Calculated properties

Crystal & System & Method & Remark & Bader charge of the attacked Ta [e] & Bader charge of the leaving N [e] \\
\hline
amorphous phase of Ta3N5 & reaction Ta-N + HCl → Ta-Cl + H-N of one molecule with one Ta-N bond, at one 1.94 Å bond picked for a low product, with the attacked Ta bonded to 5 N, and the leaving N to 3 Ta at angles of 100° and 102° to the bond, before the molecule comes & r²SCAN+rVV10 & a learned potential made the glass & 2.56 & -1.41 \\